Calculated properties

Calculations on the gas-phase dissociative electron attachment e⁻ + tBuCOOH → (CH3)3CCO + OH⁻ (parent molecule: pivalic acid) with PBE0-D3(BJ)//ωB97X-D3(BJ) (remark: not checked against measurements) yield a thermodynamic threshold energy at 0 K of 2.98 eV.

With ωB97M-V//ωB97X-D3(BJ), we obtain for GeF(NH2)3 → GeF(NH2)2 + NH2 (gas phase) (remark: not checked against measurements) an energy required to break the bond at T = 0 K of 3.79 eV.

With PBE0-D3(BJ) on r²SCAN+rVV10 geometries, we obtain for one Ne atom in ZrO2 in the amorphous state (remark: not checked against measurements; a learned potential made the glass) an activation energy for permeation, from the gas phase to the top of the easiest path through the glass (median of 5 cells) of 3.08 eV and an activation energy for diffusion, from the most stable site to the top of the easiest path through the glass (median of 5 cells) of 2.54 eV.

With LAK on r²SCAN geometries, we obtain for an O atom (bonded to 2 In and 2 Zn; 3.21 Å from the defect) at an O vacancy holding one H (charge -1; as H on metal; the missing O was bonded to 3 In and 1 Zn; nearest metals In at 1.7 Å, In at 2.3 Å, In at 2.5 Å, In at 2.5 Å and Zn at 3.5 Å) in amorphous In-Zn-O with In:Zn = 1:1 (remark: such values missed their lab check; a learned potential made the glass; it may ionize in a larger cell; metals trap two of the electrons, and in HSE06 such forms are almost never as stable as charge +1; the sign means little, as η is near 1) a ¹⁷O quadrupole coupling constant (C_Q) of -1.21 MHz.

With LAK, we obtain for A15 Nb3Al (remark: not checked against measurements; the lattice has imaginary phonons at 295 K in one or more functionals) an areal ballistic conductance for transport normal to the (001) plane of 0.957 ×10¹⁵ S/m², an areal ballistic conductance for transport normal to the (110) plane of 1.02 ×10¹⁵ S/m², an areal ballistic conductance for transport normal to the (111) plane of 1.05 ×10¹⁵ S/m² and a mean ballistic G/A, averaged over all planes of 1.02 ×10¹⁵ S/m².

Calculations on an extra K atom in amorphous Si2N2O (charge +1, Fermi level at mid-gap, mean over cells' lowest sites) with PBEsol on r²SCAN geometries (remark: not checked against measurements; a learned potential made the glass; the guest binds to a flaw of the glass in some cells; the glass settled further in some cells) yield a heat of solution relative to bulk K of -1.36 eV and a solution energy relative to an isolated K atom of -2.29 eV.

Calculations on CoSi growth by thermal ALD from cobalt acetylacetonate, Co(acac)3, followed by Si3H8 on a CoSi(100) surface terminated by both Co and Si (doses: 10 Pa for 2 s then 100 Pa for 10 s, with 5 s purges, acac: acetylacetonate) with a mean-field microkinetic model on rev-vdW-DF2 (worse than guessing on published processes) (remark: this model missed its lab check; the model has no sink for the precursor's carbon, so any that stays limits growth; no growth of CoSi, with solid SiO2 favoured; that may be false, as this functional puts deposition too far uphill) yield a net Co gain per ALD cycle at a substrate temperature of 200 °C of 0.00 atoms/nm² and a net Si gain per ALD cycle at a substrate temperature of 200 °C of 0.00 atoms/nm².

With rev-vdW-DF2, we obtain for *SiCl2CH3 → *SiClCH3 + *Cl over Ru(0001) (remark: not checked against measurements) a surface reaction energy ΔE, each adsorbate in its own cell of -0.80 eV.